Simulation summary

| Formula | Space group | Case | Method | Distance from Er to O (the 4 nearest O) [Å] | Stretching force constant between Er and O (the 4 nearest O) [eV/Å²] | Distance from Er to O (the 5th nearest O) [Å] | Stretching force constant between Er and O (the 5th nearest O) [eV/Å²] |
|---|---|---|---|---|---|---|---|
| rhombohedral indium gallium zinc oxide (ZnInGaO₄) | R3m, #160 | Er(Zn), ordered structure, +1 charge state | r²SCAN | 2.12 | 10.1 | 2.38 | 1.6 |